Simulation summary

Si, substitutional Zn impurity paired with Cu at an interstitial site, energetically preferred configuration in each charge state
functional: HSE06
remark: the spin is unsure; a charge isn't stable at this strain
Ev-referenced +1/0 charge-state transition energy at -2% biaxial strain in the (001) plane, most favourable orientation: -0.061 eV
Ev-referenced +1/0 charge-state transition energy at +2% biaxial strain in the (001) plane, most favourable orientation: -0.118 eV
defect level E(+1/0) − Ev in the most stable orientation, uniaxially stressed along [110] to -1% strain: -0.032 eV